Q: What does HSE06 give for O incorporated on the C sublattice complexed with N incorporated on the C sublattice (O$_\text{C}$–N$_\text{C}$) in 4H-SiC (ground-state configuration in each charge state) (remark: its two charges lie on unlike sites or axes; not checked against measurements)?
A: The ε(+1/-1) − E$_{VBM}$ at ΔV/V = -1.5% (hydrostatic) is 2.898 eV, the ε(+1/-1) − E$_{VBM}$ at ΔV/V = +1.5% (hydrostatic) is 2.811 eV, the Fermi level above E$_{V}$ at which the stable charge state changes between +1 and -1, with -2% biaxial strain in the (001) plane is 2.957 eV, the Fermi level above E$_{V}$ at which the stable charge state changes between +1 and -1, with +2% biaxial strain in the (001) plane is 2.496 eV, the Fermi level above E$_{V}$ at which the stable charge state changes between +1 and -1, for the lowest-energy defect orientation at -1% strain under uniaxial stress along [100] is 2.853 eV and the Fermi level above E$_{V}$ at which the stable charge state changes between +1 and -1, for the lowest-energy defect orientation at +1% strain under uniaxial stress along [100] is 2.824 eV.

Q: What does HSE06 give for a vacancy of Si in diamond cubic Si [Fd-3m] (in its lowest form at each charge) (remark: a charge isn't stable at this strain)?
A: The ε(+2/+1) − E$_{VBM}$ at ΔV/V = -1.5% (hydrostatic) is 0.027 eV and the Fermi level above E$_{V}$ at which the stable charge state changes between +2 and +1, for the lowest-energy defect orientation at -1% strain under uniaxial stress along [110] is -0.104 eV.

Q: What does HSE06 give for P incorporated on the Si sublattice complexed with C incorporated on the Si sublattice (P$_\text{Si}$–C$_\text{Si}$) in beta-Si$_{3}$N$_{4}$ [P6$_{3}$/m] (ground-state configuration in each charge state) (remark: the supercell may bias an open shell's anisotropy; not checked against measurements)?
A: The ε(0/-1) − E$_{VBM}$ at ΔV/V = -1.5% (hydrostatic) is 3.838 eV, the ε(0/-1) − E$_{VBM}$ at ΔV/V = +1.5% (hydrostatic) is 3.744 eV, the Fermi level above E$_{V}$ at which the stable charge state changes between 0 and -1, with -2% biaxial strain in the (001) plane is 4.003 eV, the Fermi level above E$_{V}$ at which the stable charge state changes between 0 and -1, for the lowest-energy defect orientation at -1% strain under uniaxial stress along [100] is 3.831 eV and the Fermi level above E$_{V}$ at which the stable charge state changes between 0 and -1, for the lowest-energy defect orientation at +1% strain under uniaxial stress along [100] is 3.765 eV.

Q: What does HSE06 give for an Al-on-N antisite defect (Al$_\text{N}$) in wurtzite AlN [P6$_{3}$mc] (ground-state configuration in each charge state) (remark: not checked against measurements)?
A: The ε(0/-1) − E$_{VBM}$ at ΔV/V = -1.5% (hydrostatic) is 4.084 eV, the ε(0/-1) − E$_{VBM}$ at ΔV/V = +1.5% (hydrostatic) is 4.009 eV, the Fermi level above E$_{V}$ at which the stable charge state changes between 0 and -1, with -2% biaxial strain in the (001) plane is 4.409 eV, the Fermi level above E$_{V}$ at which the stable charge state changes between 0 and -1, for the lowest-energy defect orientation at -1% strain under uniaxial stress along [100] is 4.062 eV and the Fermi level above E$_{V}$ at which the stable charge state changes between 0 and -1, for the lowest-energy defect orientation at +1% strain under uniaxial stress along [100] is 3.942 eV.

Q: What does HSE06 give for a vacant O site complexed with F incorporated on the O sublattice (Va$_\text{O}$–F$_\text{O}$) in α-quartz SiO$_{2}$ (ground-state configuration in each charge state) (remark: the supercell may bias an open shell's anisotropy; not checked against measurements)?
A: The ε(+1/0) − E$_{VBM}$ at ΔV/V = -1.5% (hydrostatic) is 4.968 eV, the ε(+1/0) − E$_{VBM}$ at ΔV/V = +1.5% (hydrostatic) is 4.874 eV, the Fermi level above E$_{V}$ at which the stable charge state changes between +1 and 0, with -2% biaxial strain in the (001) plane is 5.052 eV, the Fermi level above E$_{V}$ at which the stable charge state changes between +1 and 0, with +2% biaxial strain in the (001) plane is 4.776 eV, the Fermi level above E$_{V}$ at which the stable charge state changes between +1 and 0, for the lowest-energy defect orientation at -1% strain under uniaxial stress along [100] is 4.954 eV and the Fermi level above E$_{V}$ at which the stable charge state changes between +1 and 0, for the lowest-energy defect orientation at +1% strain under uniaxial stress along [100] is 4.887 eV.

Task: estimate the HSE06 result for Mg incorporated on the Hf sublattice complexed with C incorporated on the O sublattice (Mg$_\text{Hf}$–C$_\text{O}$) in HfO$_{2}$ [Pca2$_{1}$] (ground-state configuration in each charge state) (remark: its two charges lie on unlike sites or axes; not checked against measurements).
Answer: ε(+4/+2) − E$_{VBM}$ at ΔV/V = -1.5% (hydrostatic) 2.365 eV, ε(+4/+2) − E$_{VBM}$ at ΔV/V = +1.5% (hydrostatic) 2.416 eV, Fermi level above E$_{V}$ at which the stable charge state changes between +4 and +2, with -2% biaxial strain in the (001) plane 2.279 eV, Fermi level above E$_{V}$ at which the stable charge state changes between +4 and +2, with +2% biaxial strain in the (001) plane 2.513 eV, Fermi level above E$_{V}$ at which the stable charge state changes between +4 and +2, at -1% strain under uniaxial stress along [100] 2.349 eV and Fermi level above E$_{V}$ at which the stable charge state changes between +4 and +2, at +1% strain under uniaxial stress along [100] 2.429 eV

Task: estimate the HSE06 result for a vacant N site complexed with Ge incorporated on the Ga sublattice (Va$_\text{N}$–Ge$_\text{Ga}$) in wurtzite GaN [P6$_{3}$mc] (ground-state configuration in each charge state) (remark: not checked against measurements).
Answer: ε(+1/0) − E$_{VBM}$ at ΔV/V = -1.5% (hydrostatic) 2.491 eV, ε(+1/0) − E$_{VBM}$ at ΔV/V = +1.5% (hydrostatic) 2.498 eV, Fermi level above E$_{V}$ at which the stable charge state changes between +1 and 0, with -2% biaxial strain in the (001) plane 2.194 eV, Fermi level above E$_{V}$ at which the stable charge state changes between +1 and 0, with +2% biaxial strain in the (001) plane 2.620 eV, Fermi level above E$_{V}$ at which the stable charge state changes between +1 and 0, for the lowest-energy defect orientation at -1% strain under uniaxial stress along [100] 2.408 eV and Fermi level above E$_{V}$ at which the stable charge state changes between +1 and 0, for the lowest-energy defect orientation at +1% strain under uniaxial stress along [100] 2.506 eV

Q: What does HSE06 give for a B-on-N antisite defect (B$_\text{N}$) in zinc-blende BN (ground-state configuration in each charge state) (remark: the spin is unsure; not checked against measurements)?
A: The ε(0/-1) − E$_{VBM}$ at ΔV/V = -1.5% (hydrostatic) is 2.564 eV, the ε(0/-1) − E$_{VBM}$ at ΔV/V = +1.5% (hydrostatic) is 2.543 eV, the thermodynamic transition level 0/-1 above the valence band edge for -2% biaxial strain on (001), in the most stable defect orientation is 2.544 eV, the thermodynamic transition level 0/-1 above the valence band edge for +2% biaxial strain on (001), in the most stable defect orientation is 2.317 eV and the Fermi level above E$_{V}$ at which the stable charge state changes between 0 and -1, for the lowest-energy defect orientation at +1% strain under uniaxial stress along [110] is 2.530 eV.

Q: What does HSE06 give for Bi on Zr's site in monoclinic ZrO2 [P21/c] (in its lowest form at each charge) (remark: not checked against measurements)?
A: The ε(+1/-1) − E$_{VBM}$ at ΔV/V = -1.5% (hydrostatic) is 2.112 eV, the ε(+1/-1) − E$_{VBM}$ at ΔV/V = +1.5% (hydrostatic) is 1.951 eV, the Fermi level above E$_{V}$ at which the stable charge state changes between +1 and -1, with -2% biaxial strain in the (001) plane is 2.297 eV, the Fermi level above E$_{V}$ at which the stable charge state changes between +1 and -1, with +2% biaxial strain in the (001) plane is 1.822 eV, the Fermi level above E$_{V}$ at which the stable charge state changes between +1 and -1, at -1% strain under uniaxial stress along [100] is 2.083 eV and the Fermi level above E$_{V}$ at which the stable charge state changes between +1 and -1, at +1% strain under uniaxial stress along [100] is 1.966 eV.

Task: estimate the HSE06 result for a vacant Mg site complexed with B incorporated on the Mg sublattice (Va$_\text{Mg}$–B$_\text{Mg}$) in MgO [Fm$\bar{3}$m] (ground-state configuration in each charge state) (remark: the supercell may bias an open shell's anisotropy; not checked against measurements).
Answer: ε(0/-1) − E$_{VBM}$ at ΔV/V = -1.5% (hydrostatic) 0.652 eV, ε(0/-1) − E$_{VBM}$ at ΔV/V = +1.5% (hydrostatic) 0.640 eV, thermodynamic transition level 0/-1 above the valence band edge for -2% biaxial strain on (001), in the most stable defect orientation 0.551 eV, Fermi level above E$_{V}$ at which the stable charge state changes between 0 and -1, for the lowest-energy defect orientation at -1% strain under uniaxial stress along [110] 0.606 eV and Fermi level above E$_{V}$ at which the stable charge state changes between 0 and -1, for the lowest-energy defect orientation at +1% strain under uniaxial stress along [110] 0.593 eV

Task: estimate the HSE06 result for a vacant Al site complexed with Si incorporated on the Al sublattice (Va$_\text{Al}$–Si$_\text{Al}$) in corundum (Al$_{2}$O$_{3}$) (ground-state configuration in each charge state) (remark: the supercell may bias an open shell's anisotropy; not checked against measurements).
Answer: ε(-1/-2) − E$_{VBM}$ at ΔV/V = -1.5% (hydrostatic) 1.597 eV, ε(-1/-2) − E$_{VBM}$ at ΔV/V = +1.5% (hydrostatic) 1.567 eV, Fermi level above E$_{V}$ at which the stable charge state changes between -1 and -2, with -2% biaxial strain in the (001) plane 1.555 eV, Fermi level above E$_{V}$ at which the stable charge state changes between -1 and -2, with +2% biaxial strain in the (001) plane 1.413 eV, Fermi level above E$_{V}$ at which the stable charge state changes between -1 and -2, for the lowest-energy defect orientation at -1% strain under uniaxial stress along [100] 1.587 eV and Fermi level above E$_{V}$ at which the stable charge state changes between -1 and -2, for the lowest-energy defect orientation at +1% strain under uniaxial stress along [100] 1.561 eV

Q: What does HSE06 give for Au incorporated on the Ga sublattice (Au$_\text{Ga}$) in β-Ga$_{2}$O$_{3}$ [C2/m] (ground-state configuration in each charge state) (remark: the supercell may bias an open shell's anisotropy; not checked against measurements)?
A: The ε(+2/+1) − E$_{VBM}$ at ΔV/V = -1.5% (hydrostatic) is 1.414 eV, the ε(+2/+1) − E$_{VBM}$ at ΔV/V = +1.5% (hydrostatic) is 1.364 eV, the Fermi level above E$_{V}$ at which the stable charge state changes between +2 and +1, with -2% biaxial strain in the (001) plane is 1.468 eV, the Fermi level above E$_{V}$ at which the stable charge state changes between +2 and +1, with +2% biaxial strain in the (001) plane is 1.229 eV, the Fermi level above E$_{V}$ at which the stable charge state changes between +2 and +1, at -1% strain under uniaxial stress along [100] is 1.387 eV and the Fermi level above E$_{V}$ at which the stable charge state changes between +2 and +1, at +1% strain under uniaxial stress along [100] is 1.388 eV.

Task: estimate the HSE06 result for Sb incorporated on the Hf sublattice (Sb$_\text{Hf}$) in HfZrO$_{4}$ [Pc] (atomically ordered alloy, global-minimum geometry for each charge state q) (remark: not checked against measurements).
Answer: ε(+1/-1) − E$_{VBM}$ at ΔV/V = -1.5% (hydrostatic) 3.353 eV, ε(+1/-1) − E$_{VBM}$ at ΔV/V = +1.5% (hydrostatic) 3.195 eV, Fermi level above E$_{V}$ at which the stable charge state changes between +1 and -1, with -2% biaxial strain in the (001) plane 3.449 eV, Fermi level above E$_{V}$ at which the stable charge state changes between +1 and -1, with +2% biaxial strain in the (001) plane 3.166 eV, Fermi level above E$_{V}$ at which the stable charge state changes between +1 and -1, at -1% strain under uniaxial stress along [100] 3.249 eV and Fermi level above E$_{V}$ at which the stable charge state changes between +1 and -1, at +1% strain under uniaxial stress along [100] 3.283 eV

Q: What does HSE06 give for a substitutional Cr impurity (Cr$_\text{Ge}$) in α-Ge (ground-state configuration in each charge state) (remark: a doubtful electronic state)?
A: The ε(-1/-2) − E$_{VBM}$ at ΔV/V = -1.5% (hydrostatic) is 0.773 eV.

Q: What does HSE06 give for interstitial Ge in zinc-blende SiGe [F-43m] (an ordered alloy, in its lowest form at each charge) (remark: the same atoms are lower as another defect; not checked against measurements)?
A: The ε(+2/0) − E$_{VBM}$ at ΔV/V = -1.5% (hydrostatic) is 0.462 eV, the ε(+2/0) − E$_{VBM}$ at ΔV/V = +1.5% (hydrostatic) is 0.479 eV, the thermodynamic transition level +2/0 above the valence band edge for -2% biaxial strain on (001), in the most stable defect orientation is 0.337 eV, the thermodynamic transition level +2/0 above the valence band edge for +2% biaxial strain on (001), in the most stable defect orientation is 0.278 eV, the Fermi level above E$_{V}$ at which the stable charge state changes between +2 and 0, for the lowest-energy defect orientation at -1% strain under uniaxial stress along [110] is 0.378 eV and the Fermi level above E$_{V}$ at which the stable charge state changes between +2 and 0, for the lowest-energy defect orientation at +1% strain under uniaxial stress along [110] is 0.401 eV.

Q: What does HSE06 give for a H interstitial complexed with N incorporated on the P sublattice (H$_\text{i}$–N$_\text{P}$) in zinc-blende GaP [F$\bar{4}$3m] (ground-state configuration in each charge state) (remark: not checked against measurements)?
A: The ε(+1/0) − E$_{VBM}$ at ΔV/V = -1.5% (hydrostatic) is 1.328 eV, the ε(+1/0) − E$_{VBM}$ at ΔV/V = +1.5% (hydrostatic) is 1.357 eV, the thermodynamic transition level +1/0 above the valence band edge for -2% biaxial strain on (001), in the most stable defect orientation is 1.241 eV, the thermodynamic transition level +1/0 above the valence band edge for +2% biaxial strain on (001), in the most stable defect orientation is 1.231 eV, the Fermi level above E$_{V}$ at which the stable charge state changes between +1 and 0, for the lowest-energy defect orientation at -1% strain under uniaxial stress along [110] is 1.266 eV and the Fermi level above E$_{V}$ at which the stable charge state changes between +1 and 0, for the lowest-energy defect orientation at +1% strain under uniaxial stress along [110] is 1.305 eV.

Q: What does HSE06 give for a Zn-on-Ga antisite defect complexed with a Ga-on-Zn antisite defect (Zn$_\text{Ga}$–Ga$_\text{Zn}$) in InGaZnO$_{4}$ [P2/m] (ordered cation sublattice, most stable configuration taken separately for each charge state) (remark: the supercell may bias an open shell's anisotropy; its two charges lie on unlike sites or axes; not checked against measurements)?
A: The ε(+1/0) − E$_{VBM}$ at ΔV/V = -1.5% (hydrostatic) is 0.184 eV, the ε(+1/0) − E$_{VBM}$ at ΔV/V = +1.5% (hydrostatic) is 0.305 eV, the Fermi level above E$_{V}$ at which the stable charge state changes between +1 and 0, with -2% biaxial strain in the (001) plane is 0.372 eV, the Fermi level above E$_{V}$ at which the stable charge state changes between +1 and 0, with +2% biaxial strain in the (001) plane is 0.165 eV, the Fermi level above E$_{V}$ at which the stable charge state changes between +1 and 0, at -1% strain under uniaxial stress along [100] is 0.239 eV and the Fermi level above E$_{V}$ at which the stable charge state changes between +1 and 0, at +1% strain under uniaxial stress along [100] is 0.246 eV.

Q: What does HSE06 give for interstitial N in bixbyite In2O3 [Ia-3] (in its lowest form at each charge) (remark: the supercell may bias an open shell's anisotropy; not checked against measurements)?
A: The ε(+3/+2) − E$_{VBM}$ at ΔV/V = -1.5% (hydrostatic) is 0.914 eV, the ε(+3/+2) − E$_{VBM}$ at ΔV/V = +1.5% (hydrostatic) is 1.073 eV, the thermodynamic transition level +3/+2 above the valence band edge for -2% biaxial strain on (001), in the most stable defect orientation is 0.767 eV, the thermodynamic transition level +3/+2 above the valence band edge for +2% biaxial strain on (001), in the most stable defect orientation is 1.009 eV, the Fermi level above E$_{V}$ at which the stable charge state changes between +3 and +2, for the lowest-energy defect orientation at -1% strain under uniaxial stress along [110] is 0.941 eV and the Fermi level above E$_{V}$ at which the stable charge state changes between +3 and +2, for the lowest-energy defect orientation at +1% strain under uniaxial stress along [110] is 0.983 eV.

Q: What does HSE06 give for a vacant O site (Va$_\text{O}$) in cubic Sc$_{2}$O$_{3}$ [Ia$\bar{3}$] (ground-state configuration in each charge state) (remark: the supercell may bias an open shell's anisotropy; not checked against measurements)?
A: The ε(+1/0) − E$_{VBM}$ at ΔV/V = -1.5% (hydrostatic) is 4.215 eV, the ε(+1/0) − E$_{VBM}$ at ΔV/V = +1.5% (hydrostatic) is 4.232 eV, the thermodynamic transition level +1/0 above the valence band edge for -2% biaxial strain on (001), in the most stable defect orientation is 4.132 eV, the thermodynamic transition level +1/0 above the valence band edge for +2% biaxial strain on (001), in the most stable defect orientation is 4.146 eV, the Fermi level above E$_{V}$ at which the stable charge state changes between +1 and 0, for the lowest-energy defect orientation at -1% strain under uniaxial stress along [110] is 4.218 eV and the Fermi level above E$_{V}$ at which the stable charge state changes between +1 and 0, for the lowest-energy defect orientation at +1% strain under uniaxial stress along [110] is 4.218 eV.

Task: estimate the HSE06 result for La incorporated on the Hf sublattice (La$_\text{Hf}$) in zircon-type HfSiO$_{4}$ (ground-state configuration in each charge state) (remark: the supercell may bias an open shell's anisotropy; not checked against measurements).
Answer: ε(+1/0) − E$_{VBM}$ at ΔV/V = -1.5% (hydrostatic) 0.305 eV, ε(+1/0) − E$_{VBM}$ at ΔV/V = +1.5% (hydrostatic) 0.333 eV, Fermi level above E$_{V}$ at which the stable charge state changes between +1 and 0, with -2% biaxial strain in the (001) plane 0.391 eV, Fermi level above E$_{V}$ at which the stable charge state changes between +1 and 0, with +2% biaxial strain in the (001) plane 0.249 eV, Fermi level above E$_{V}$ at which the stable charge state changes between +1 and 0, for the lowest-energy defect orientation at -1% strain under uniaxial stress along [100] 0.323 eV and Fermi level above E$_{V}$ at which the stable charge state changes between +1 and 0, for the lowest-energy defect orientation at +1% strain under uniaxial stress along [100] 0.293 eV